- Br2CoCrS2, two-dimensional crystal, -1% biaxial strain in its plane: PBE mean distance to the nearest neighbour 2.352 Å, height between the outermost atoms 5.612 Å, shortest distance from S to its first shell of neighbours 2.251 Å, longest distance from S to its first shell of neighbours 2.357 Å
- BeMg3S3Se (R3m): PET-OMAD-S (machine-learned potential) elastic constant C44 12.31 GPa, Poisson's ratio (Hill average) 0.364, longitudinal speed of sound in a polycrystal 5.699 km/s, transverse speed of sound in a polycrystal 2.638 km/s, elastic Debye temperature 319.8 K
- NiCu5 (C2/m), -1.5% biaxial strain in the (001) plane: PET-OMat-S (machine-learned potential) energy relative to the unstrained cell 5.119 meV/atom, mean in-plane stress, positive in tension -4.857 GPa
- Pd4GeSi (C2/m): PBE volume 15.2 Å³/atom
- Ag2Ga (P-62m, No. 189), -0.5% biaxial strain in the (0001) plane: PBE energy relative to the unstrained cell 0.596 meV/atom, mean in-plane stress, positive in tension -0.891 GPa
- AlAs5Ga2In2 (Cm, No. 8), +0.5% uniaxial strain along [001]: HSE06@PBE calculated band gap 0.86 eV
- Ta2O5 (Pbam), +2.4% biaxial strain in the (010) plane: LDA longest distance from Ta to its first shell of neighbours 2.018 Å, strain normal to the (010) plane 0.114 %
- HfO5W (Pm, No. 6): LDA calculated band gap 0.46 eV